r2SCAN+U+rVV10 predicts that the (100) surface of Ti2VO6 (P42/mnm) has a surface energy per unit area of 1.2 J/m^2.

DFT-r2SCAN predicts that Hf6Nb43Ge23 (Pm) has a crystallographic density D_x of 8.90 g/cm³, a ΔE vs. competing phases of 26 meV atom⁻¹, a cohesive energy per atom of 6.12 eV/atom and a Fermi-level density of states of 0.36 per eV per atom.

DFT-r2SCAN predicts that rynersonite (CaO6Ta2) has a static k value of 40. In experiments on CaO6Ta2 (phase not stated), the static permittivity is 21.2 (ceramic, sintered at 1600 C).

DFT-r2SCAN gives the BrFMg4N2OSe5Y4(2 0 -3) surface (P-1, #2) (remark: on (20−3), next to N and Y) a r2SCAN activation energy for H2 dissociation from the gas phase of 0.11 eV, a ΔE‡_diss(H2*, r²SCAN) of 0.24 eV, a transition-state energy E_TS for dissociative adsorption of H2 (r²SCAN) of 0.11 eV and a r²SCAN co-adsorption energy of adjacent H2 fragments of -0.97 eV.

DFT-r2SCAN predicts that Lu16NO55PZr15 (Pm, #6) has a total magnetic moment per atom of 0.0 Bohr magnetons per atom.

r2SCAN+D4 gives I2NbSeTe (P-1, #2) a shear modulus of elasticity of 11 GPa and a modulus of elasticity in tension of 28 GPa.

DFT-r2SCAN gives CoSb4Sc4 (P-43m, #215) (remark: with spin-orbit coupling) a ΔE vs. competing phases of 71 meV atom⁻¹.

DFT-r2SCAN gives Cu16Nb6O48Ta9W (C2, #5) (remark: the magnetic order is undecided) a total magnetic moment per atom of 0.0 Bohr magnetons per atom.

r2SCAN+rVV10 gives the HgO3V(0 1 1) surface (P-1, #2) an E_vac − E_VBM of 7.8 eV.

r2SCAN+rVV10 gives CuO2Rb (Cmcm, #63) a total magnetic moment per atom of 0.0 Bohr magnetons per atom.

DFT-HSE06 predicts that AgBBeCdS4 (I-4, #82) has a calculated bandgap of 3.2 eV.

DFT-HSE06 gives monoclinic AlNbO4 a calculated bandgap of 5.1 eV.

r2SCAN-L predicts that Al2Rh3Ti (P4/nmm, #129) has a net magnetization of 0.00 T and an absolute spin polarisation at the Fermi level of 0.00 %.

r2SCAN+rVV10 gives BeHPO4·H2O (P1, #1) a crystallographic density D_x of 2.25 g/cm³, a ΔE vs. competing phases of 7 meV atom⁻¹ and a cohesive energy per atom of 4.83 eV/atom.

DFT-r2SCAN predicts that AsCoTe (P2_13, #198) has a mean atomic volume of 18 Å³/atom.

DFT-r2SCAN predicts that VWC2 (P63/mmc) has a shear modulus of elasticity of 213 GPa and a modulus of elasticity in tension of 529 GPa.

DFT-r2SCAN predicts that MnSi15Ta48 (P1, #1) has a shear modulus of elasticity of 93 GPa and a modulus of elasticity in tension of 245 GPa.

DFT-r2SCAN gives Dy10O34Si9Ti (Cm, #8) a shear modulus of elasticity of 58 GPa and a modulus of elasticity in tension of 153 GPa.

DFT-HSE06 gives Cu6F24LiTl8Y (Pm-3, #200) a calculated bandgap of 3.6 eV.

r2SCAN+rVV10 gives SeTeW (P2_1/m, #11) a mean atomic volume of 24 Å³/atom.

DFT-r2SCAN predicts that the (11-1) surface of monoclinic CoSb2 (P21/c) (no spin) has a surface energy per unit area of 1.1 J/m^2.

r2SCAN+rVV10 gives L21 NbNi2Sn a compression modulus of 195 GPa.

DFT-r2SCAN predicts that Fe2SiTi (F-43m, #216) has a maximum atomic magnetic moment μ_max of 2.64 μ_B, a net magnetization of 1.04 T, an absolute spin polarisation at the Fermi level of 62 % and a lowest energy among non-FM spin configurations, referenced to FM of 9 meV per magnetic atom.

DFT-PBEsol predicts that Ca2NbO6Tl (P2_1/c, #14) has a crystallographic density D_x of 6.12 g/cm³ and a ΔE vs. competing phases of 24 meV atom⁻¹.

DFT-r2SCAN predicts that Po3Y2 (Fddd, #70) has a shear modulus of elasticity of 20 GPa and a modulus of elasticity in tension of 49 GPa.

DFT-r2SCAN gives Hf3InNi3Pt9 (P-6m2, #187) (remark: the magnetic order is undecided) a maximum atomic magnetic moment μ_max of 0.35 μ_B, a net magnetization of 0.04 T, an absolute spin polarisation at the Fermi level of 72 % and a lowest energy among non-FM spin configurations, referenced to FM of 4 meV per magnetic atom.

RPBE gives the Ge3NiPr(1 3 1) surface (Cmmm, #65) a H adsorption energy (RPBE) of -0.01 eV, a RPBE-calculated adsorption energy E_ads for CH3 of 0.84 eV and a RPBE-calculated ΔE_ads(H) − ΔE_ads(CH3) of -0.85 eV.

DFT-r2SCAN gives interstitial O in Ba8Y4Cu12O25 (Pmmm) an O binding energy (one added atom) of 1.05 eV, an effective volume of one added oxygen atom of 0.3 Å³, a difference in total cell magnetic moment (with minus without one interstitial O atom) of 0.00 μ_B and an abs(ΔV) for one added O atom of 0.3 Å³.

r2SCAN+rVV10 gives Cl3LiMg (R3c, #161) a formation energy per atom of -2.2 eV/atom.

HSEsol gives BaKNbS4 (Pnma, #62) a total magnetic moment per atom of 0.0 Bohr magnetons per atom.

r2SCAN+rVV10 predicts that Ba2P2S6 (P2_1/c, #14) has a crystallographic density D_x of 3.44 g/cm³, a ΔE vs. competing phases of -64 meV atom⁻¹ and a cohesive energy per atom of 4.40 eV/atom.

DFT-HSE06 predicts that AlBa2NbO6 (P6_3mc, #186) has a calculated bandgap of 4.3 eV.